Simulation summary

With r2SCAN+rVV10, we obtain for Hg3SeS2 in Cmc21 a stiffness matrix element C44 of 10.9 GPa, a stiffness matrix element C55 of 10.8 GPa and a stiffness matrix element C66 of 11.8 GPa.
Calculations on SrGeOS2 in P212121 with r2SCAN yield a modulus of rigidity (G) of 20.2 GPa, a Young's modulus of 49.7 GPa, a Poisson's ratio of 0.23, a D_calc of 3.44 g/cc, a bulk modulus of elasticity of 29.3 GPa and a universal anisotropy of 0.45. Experimentally, SrGeOS2 (orthorhombic) has a density of 3.51 g/cm³ (calculated from X-ray cell).
Calculations on Cu3Au4Ga in Pmma with r2SCAN yield a CIE L* of 84, an a* coordinate in CIELAB color space of 4, a b* value of 11 and a C* of 12.
Calculations on manganese niobium selenide (MnNb3Se6) in P6322 with r2SCAN yield a density of states at the Fermi level of 0.36 per eV per atom.
Calculations on rubidium indium iodide (Rb3In2I5) in C2/m with r2SCAN+rVV10 yield an EFG tensor eigenvalue V_zz for In of 0.66 ×10²¹ V/m², an asymmetry parameter of the electric field gradient at In of 0.70, an unsigned quadrupole coupling constant (QCC) of In of 12.2 MHz and a highest NQR transition frequency for In of 1.95 MHz.
Calculations on copper tantalum sulfide (CuTaS3) in P21/m with r2SCAN+rVV10 yield an electron effective mass m_e* along the b direction of 0.31 m₀ and an electron effective mass along a of 0.45 m₀.
Calculations on zinc indium antimonide (Zn3InSb3) in R-3 with r2SCAN+rVV10 yield an E_form of 0.00 eV per atom.
With r2SCAN+U+rVV10, we obtain for indium titanium chloride (In2TiCl5) in Cm an electron DOS effective mass of 3.8 m₀, an effective density of states at the conduction band edge at 300 K of 1.8e+20 cm^-3, an energy distance to the next-lowest conduction band with the same spin orientation of 0.20 eV, a separation between the spin-up and spin-down conduction band minima of 0.58 eV, an effective mass of holes of 5.4 m₀ and a hole density-of-states effective mass of 3.8 m₀.
With HSE06, we obtain for Dy2VO5 in P21/c (remark: 4f moments left out) a max. abs. magnetic moment per V atom (within atomic spheres) of 0.71 μB.
With r2SCAN, we obtain for titanium tantalum germanide (Ti3Ta3Ge4) in Amm2 a DOS at the Fermi level (SOC included) of 0.33 per eV per atom.
With r2SCAN, we obtain for Ca2Ni2In in Cmmm a Re ε_r at 633 nm wavelength of -6.3 and an ε_2 at 633 nm of 15.
Calculations on Cu3(AsO4)2 in P-1 with r2SCAN yield an electron DOS effective mass of 6.4 m₀, an effective density of states at the conduction band edge at 300 K of 4.1e+20 cm^-3, an energy distance to the next-lowest conduction band with the same spin orientation of 0.00 eV, an effective mass of holes of 5.0 m₀, a hole density-of-states effective mass of 9.6 m₀ and a valence-band effective DOS at 300 K of 7.4e+20 cm^-3.